Simulation summary

formula; symmetry; system; functional; remark; result; experimental value
cesium tin fluoride (CsSnF3); No. 62; neutral fluorine vacancy (V_F) (site 1 of 3), 40-atom cell; PBE0-1/3; -; "theoretical largest eigenvalue gap in the neighborhood of the Fermi level 2.898 eV; theoretical E_gap (HOMO-LUMO) 1.764 eV; total magnetization of the cell 1 μ_B; maximum spin magnetic moment on a single atom 0.046 μ_B"; -
CdZn2S3; No. 157; substitutional selenium impurity at the sulfur site (Se_S) (next to 2 Cd and 2 Zn), 1 in 18; DD-PBE0; -; "theoretical largest eigenvalue gap in the neighborhood of the Fermi level 2.990 eV; theoretical E_gap (HOMO-LUMO) 2.990 eV"; -
SrAl4O7; C2/c; Br substituting for O (site 1 of 4), 1 in 28; r2SCAN; -; "theoretical largest eigenvalue gap in the neighborhood of the Fermi level 3.650 eV; theoretical E_gap (HOMO-LUMO) 0.000 eV"; SrAl4O7 (C2/c): optical gap 5.11 eV (powder, doped with 15% Dy3+, combustion synthesis, UV absorption)
CdSbSe2I; No. 12; neutral iodine vacancy (V_I), 30-atom cell; HSE06; -; "theoretical largest eigenvalue gap in the neighborhood of the Fermi level 1.617 eV; theoretical E_gap (HOMO-LUMO) 0.000 eV"; -
Ba2SiO2S2; No. 11; -; HSE06; -; "theoretical largest eigenvalue gap in the neighborhood of the Fermi level 4.409 eV; theoretical E_gap (HOMO-LUMO) 4.409 eV"; -
Ga5Al3N8; No. 160; substitutional oxygen impurity at the nitrogen site (O_N) (site 3 of 8), 12.5% O; LDA; -; "theoretical largest eigenvalue gap in the neighborhood of the Fermi level 0.681 eV; theoretical E_gap (HOMO-LUMO) 0.000 eV"; -
Si2GeSn; No. 24; neutral antisite germanium on the silicon sublattice (Ge_Si) (next to 2 Ge and 2 Si), 32-atom cell; HSE06; -; "theoretical largest eigenvalue gap in the neighborhood of the Fermi level 0.773 eV; theoretical E_gap (HOMO-LUMO) 0.773 eV"; -
SrCeN2; No. 166; neutral interstitial hydrogen (H_i), 28-atom cell; HSE06; -; "theoretical largest eigenvalue gap in the neighborhood of the Fermi level 2.008 eV; theoretical E_gap (HOMO-LUMO) 0.000 eV"; -
In2CrTeO8; No. 65; substitutional bromine impurity at the oxygen site (Br_O) (next to 1 Cr), 1 in 16; HSE06; doubtful: the cell isn't fully relaxed; "theoretical largest eigenvalue gap in the neighborhood of the Fermi level 1.623 eV; theoretical E_gap (HOMO-LUMO) 1.623 eV; total magnetization of the cell 5 μ_B; maximum spin magnetic moment on a single atom 2.466 μ_B"; -
RbTlS; No. 12; neutral antisite thallium on the sulfur sublattice (Tl_S), 36-atom cell; r2SCAN+D3(BJ); -; "theoretical largest eigenvalue gap in the neighborhood of the Fermi level 0.754 eV; theoretical E_gap (HOMO-LUMO) 0.474 eV"; -
Ca2MnO3; No. 164; substitutional bismuth impurity at the manganese site (Bi_Mn), 1 in 4; DD-RSH-CAM; -; "theoretical largest eigenvalue gap in the neighborhood of the Fermi level 2.315 eV; theoretical E_gap (HOMO-LUMO) 1.585 eV; maximum spin magnetic moment on a single atom 4.669 μ_B"; -
CdZn3S3Se; No. 28; -; TM; -; "theoretical largest eigenvalue gap in the neighborhood of the Fermi level 1.653 eV; theoretical E_gap (HOMO-LUMO) 1.653 eV"; -
Ga3AlN3P; No. 160; substitutional oxygen impurity at the nitrogen site (O_N), 1 in 12; HSE06; doubtful: the moment doesn't fit the electron count, so bands are partly filled on this k-mesh; "theoretical largest eigenvalue gap in the neighborhood of the Fermi level 0.812 eV; theoretical E_gap (HOMO-LUMO) 0.000 eV; total magnetization of the cell 0.750 μ_B; maximum spin magnetic moment on a single atom 0.096 μ_B"; -
2H-copper aluminum oxide; -; substitutional titanium impurity at the aluminum site (Ti_Al), 1 in 18; HSE06; doubtful; theoretical largest eigenvalue gap in the neighborhood of the Fermi level 2.339 eV; -
BaSr2Hf3O9; No. 123; neutral hafnium vacancy (V_Hf) (site 2 of 2), 30-atom cell; OFR2; -; "theoretical largest eigenvalue gap in the neighborhood of the Fermi level 3.130 eV; theoretical E_gap (HOMO-LUMO) 0.000 eV"; -
Cd4Hg3Te7; No. 1; neutral antisite cadmium on the mercury sublattice (Cd_Hg) (site 3 of 3), 28-atom cell; HSEsol; -; "theoretical largest eigenvalue gap in the neighborhood of the Fermi level 0.773 eV; theoretical E_gap (HOMO-LUMO) 0.773 eV"; -